Computed values

Compound	System	Theory	Remark	Result
clean Ru(0001) surface	Cl atom (bonded to 3 Ru of the surface; one of 3 alike) of the adsorbed product of the step MoCl3* → MoCl2* + Cl* (earlier: MoCl5 dissociates at its bond to Cl, then the fragment gives Cl to the face), adsorption density 0.99 nm⁻²	RPBE ΔSCF on r2SCAN+rVV10 geometries	not checked against measurements; the product may have lower forms	Cl 2p3/2 binding energy shift relative to Cl bonded to H in gas-phase HCl (work function of the adsorbate-free surface added) -3.63 eV
clean Cu(111) surface	reaction HfCp(NMe2)3 → C11H22HfN3* + H* (by C-H scission; HfCp(NMe2)3 = (cyclopentadienyl)tris(dimethylamido)hafnium) at a full inhibitor layer of 3-hexyne (bound by hexyne → C6H9* + ½ H2; 2.7 per nm²), less one molecule per cell,, 1.48 nm² supercell	r2SCAN+rVV10	an unconfirmed saddle; the inhibitors move aside, over an unknown barrier	Bader partial charge on the reacting Cu atom in the transition-state structure 0.08 e; Bader partial charge on the reacting C atom in the transition-state structure 0.52 e; Bader partial charge on the reacting H atom in the transition-state structure -0.25 e